First-principles data

When the point defect Li_Mg in Ca2MgWO6 (No. 14) is calculated with DFT-HSE06, the transition level above valence band (+3/-1) is 1.26 eV and the transition level below conduction band (+3/-1) is 3.59 eV.
We ran PBE0 on the Ta_Hf–Y_Hf complex in HfZrO4 (No. 7) (modeled as an ordered alloy) (remark: some electrons of Ta_Hf–Y_Hf(-4) may be the host's own) and found that its transition level above valence band (-1/-4) is 5.63 eV.
When interstitial O in karrooite (MgTi2O5) (Cmcm) is calculated with r²SCAN with HSE06 band edges (remark: further charges may be stable), the transition level above valence band (0/-2) is 3.01 eV and the transition level below conduction band (0/-2) is 1.47 eV.
When the point defect I_Te in Ba2CaTe3 (No. 164) (2d site at (1/3, 2/3, 0.86)) is calculated with r²SCAN+rVV10 with HSE06 band edges, the transition level above valence band (+1/0) is 2.14 eV and the transition level below conduction band (+1/0) is 0.04 eV.
We ran r²SCAN with HSE06 band edges on the point defect Vac_Ca in cuspidine (Ca4Si2O7F2) (atomic position 4e: 0.33, 0.14, 0.92) (remark: further charges may be stable) and found that its transition level above valence band (-1/-2) is 2.40 eV and its transition level below conduction band (-1/-2) is 4.05 eV.
When Er on Ca's site in Ba2CaC6O6N6 (R-3) is calculated with r²SCAN with HSE06 band edges (remark: 4f levels left out), the transition level above valence band (-1/-3) is 5.69 eV and the transition level below conduction band (-1/-3) is 0.34 eV.
When Be on Sn's site in rutile SnO2 (P42/mnm) is calculated with r²SCAN with HSE06 band edges, the transition level above valence band (+2/+1) is 0.80 eV, the transition level below conduction band (+2/+1) is 2.04 eV, the transition level above valence band (-1/-2) is 1.78 eV and the transition level below conduction band (-1/-2) is 1.05 eV.
We ran DFT-HSE06 on the point defect Al_Mg in MgCdTe2 (No. 31) and found that its transition level above valence band (+1/0) is 2.32 eV, its transition level below conduction band (+1/0) is 0.03 eV, its transition level above valence band (0/-1) is 2.34 eV and its transition level below conduction band (0/-1) is 0.01 eV.